Computed values

At the TASK on r²SCAN geometries level, SiGe (F-43m) with Mn on 6.25% of the Ge sites (1.5×10²¹ cm⁻³) (ordered alloy, periodic array of neutral dopants, at the undoped r2SCAN lattice, no spin-orbit coupling) (remark: not checked against measurements; its carriers are neither clearly free nor bound) shows an energy separation of the L valley from the lowest conduction band minimum in the undoped crystal of 0.541 eV. According to TASK on r²SCAN geometries, zinc-doped AlSb (F-43m) with a dopant concentration of 5.4×10²⁰ atoms/cm³ (3.12% of the aluminum replaced) (without spin-orbit coupling, r2SCAN+rVV10 cell size and shape kept as before doping, periodically spaced neutral dopants) (remark: not checked against measurements) has an energy separation of the L valley from the lowest conduction band minimum in the undoped crystal of 0.373 eV, a conduction valley shift (E_L − E_c)_doped − (E_L − E_c)_undoped of -0.012 eV, an energy of the zone-centre electron valley measured from the conduction-band edge, without doping of 0.956 eV and a conduction valley shift (E_Γ − E_c)_doped − (E_Γ − E_c)_undoped of -0.023 eV.